With r2SCAN, we obtain for intermetallic Sr2Zn3 (space group Cmce) a real part of the relative permittivity at 633 nm of -13 and an imaginary part of the relative permittivity at 633 nm of 12.

Calculations on Rh2PdSn (space group P4/mmm) with r2SCAN yield a real part of the relative permittivity at 633 nm of -7.0 and an imaginary part of the relative permittivity at 633 nm of 28.

Calculations on intermetallic PtAgAuZn (space group P4mm) with r2SCAN yield a real part of the relative permittivity at 633 nm of -12 and an imaginary part of the relative permittivity at 633 nm of 12.

Calculations on intermetallic Y6Ni2Ag (space group Immm) with r2SCAN yield a real part of the relative permittivity at 633 nm of -5.4 and an imaginary part of the relative permittivity at 633 nm of 18.

Calculations on CaCuP2 (space group Cmcm) with r2SCAN yield a real part of the relative permittivity at 633 nm of -0.82 and an imaginary part of the relative permittivity at 633 nm of 6.6.

With r2SCAN, we obtain for Ca2CuAg (space group P21/m) a real part of the relative permittivity at 633 nm of -10 and an imaginary part of the relative permittivity at 633 nm of 12.

With r2SCAN, we obtain for Er2Mn3Si5 (space group P4/mnc) a real part of the relative permittivity at 633 nm of 7.5 and an imaginary part of the relative permittivity at 633 nm of 20.

Calculations on Ba2Ag3Zn (space group Fmmm) with r2SCAN yield a real part of the relative permittivity at 633 nm of -10 and an imaginary part of the relative permittivity at 633 nm of 12.

With r2SCAN, we obtain for intermetallic ThAu (space group Cmcm) a real part of the relative permittivity at 633 nm of -7.3 and an imaginary part of the relative permittivity at 633 nm of 20.

Calculations on intermetallic Ti2Ni4Al3 (space group P-3m1) with r2SCAN yield a real part of the relative permittivity at 633 nm of 8.0 and an imaginary part of the relative permittivity at 633 nm of 19.

With r2SCAN, we obtain for TaRuGa (space group P-62m) a real part of the relative permittivity at 633 nm of 25 and an imaginary part of the relative permittivity at 633 nm of 30.

Calculations on Y2ScCSb (space group P4/mmm) with r2SCAN yield a real part of the relative permittivity at 633 nm of -0.24 and an imaginary part of the relative permittivity at 633 nm of 8.4.

With r2SCAN, we obtain for intermetallic Sr2Rh4PdSn3 (space group P-4m2) a real part of the relative permittivity at 633 nm of -2.5 and an imaginary part of the relative permittivity at 633 nm of 15.

With r2SCAN, we obtain for the rhodium indium tin selenide Rh3InSnSe2 (space group R-3m) a real part of the relative permittivity at 633 nm of 0.09 and an imaginary part of the relative permittivity at 633 nm of 17.

Calculations on intermetallic ScNi2Pd (space group P4/mmm) with r2SCAN yield a real part of the relative permittivity at 633 nm of 5.7 and an imaginary part of the relative permittivity at 633 nm of 36.

Calculations on Sr2Pt2Ge (space group Fdd2) with r2SCAN yield a real part of the relative permittivity at 633 nm of -3.1 and an imaginary part of the relative permittivity at 633 nm of 13.

Calculations on Sr3Pd4Si2 (space group C2/m) with r2SCAN yield a real part of the relative permittivity at 633 nm of -1.8 and an imaginary part of the relative permittivity at 633 nm of 10.

With r2SCAN, we obtain for intermetallic ScZn3 (space group Pnma) a real part of the relative permittivity at 633 nm of -3.6 and an imaginary part of the relative permittivity at 633 nm of 24.

Calculations on intermetallic Y2AuIn (space group Fm-3m) with r2SCAN yield a real part of the relative permittivity at 633 nm of 2.1 and an imaginary part of the relative permittivity at 633 nm of 14.

Calculations on intermetallic Sc2RuSn (space group P4/mmm) with r2SCAN yield a real part of the relative permittivity at 633 nm of -0.81 and an imaginary part of the relative permittivity at 633 nm of 23.

With r2SCAN, we obtain for intermetallic Ti2Ir2Au (space group P4/mbm) a real part of the relative permittivity at 633 nm of 9.7 and an imaginary part of the relative permittivity at 633 nm of 29.

Calculations on intermetallic CaRh2In2 (space group P4/mbm) with r2SCAN yield a real part of the relative permittivity at 633 nm of -2.8 and an imaginary part of the relative permittivity at 633 nm of 15.

Calculations on intermetallic MgTi3 (space group P-6m2) with r2SCAN yield a real part of the relative permittivity at 633 nm of -4.5 and an imaginary part of the relative permittivity at 633 nm of 19.

With r2SCAN, we obtain for intermetallic Ba4CaMg3 (space group Pmmm) a real part of the relative permittivity at 633 nm of -3.7 and an imaginary part of the relative permittivity at 633 nm of 7.7.

With r2SCAN, we obtain for intermetallic Sr3Ag4Au4 (space group Immm) a real part of the relative permittivity at 633 nm of -7.1 and an imaginary part of the relative permittivity at 633 nm of 9.3.

Calculations on intermetallic TiTa2Nb5 (space group I4/mmm) with r2SCAN yield a real part of the relative permittivity at 633 nm of -3.7 and an imaginary part of the relative permittivity at 633 nm of 13.

With r2SCAN+U+rVV10, we obtain for VO2Te (space group C2/m) a real part of the relative permittivity at 633 nm of -7.6 and an imaginary part of the relative permittivity at 633 nm of 4.9.

With r2SCAN, we obtain for intermetallic Sc2NbRh5 (space group Pbam) a real part of the relative permittivity at 633 nm of 1.4 and an imaginary part of the relative permittivity at 633 nm of 25.

Calculations on intermetallic Hf2Ni2Ga (space group P4/mbm) with r2SCAN yield a real part of the relative permittivity at 633 nm of 1.3 and an imaginary part of the relative permittivity at 633 nm of 19.

With r2SCAN, we obtain for the strontium palladium arsenide SrPdAs (space group P-6m2) a real part of the relative permittivity at 633 nm of 2.9 and an imaginary part of the relative permittivity at 633 nm of 8.8.

Calculations on EuIrIn4 (space group Cmcm) with r2SCAN yield a real part of the relative permittivity at 633 nm of -4.6 and an imaginary part of the relative permittivity at 633 nm of 18.

With r2SCAN+rVV10, we obtain for the barium nickel antimonide BaNiSb (space group P213) a real part of the relative permittivity at 633 nm of -0.06 and an imaginary part of the relative permittivity at 633 nm of 12.